crystal  system  functional  remark  H − H(separated reactants) at 298 K [kJ/mol]
an intermediate of the gas-phase protolysis TaI5 + HN(CH3)2 → Ta(N(CH3)2)I4 + HI  singlet, whose only reacting bonds are the old H-N and the new Ta-N  ωB97M-V//ωB97X-D3(BJ)  not checked against measurements  7.8
product-side complex in the gas-phase protolytic ligand exchange GaHF₂ + H₂ → GaH₂F + HF  2S+1 = 1  r²SCAN-D4//ωB97X-D3(BJ)  not checked against measurements  30.7
reactant complex of the gas-phase abstraction Ir(acac)(CO)2 + O → Ir(CH3C(O)CHC(CH2)O)(CO)2 + OH  triplet; acac: acetylacetonate  PBE0-D3(BJ)//ωB97X-D3(BJ)  not checked against measurements  -95.9
intermediate species in the vapor-phase ligand exchange of VOCl₃ with AlI₃ producing VOCl₂I and AlClI₂  total spin 0, having both the existing and the new bonds  ωB97M-V//ωB97X-D3(BJ)  not checked against measurements  -40.5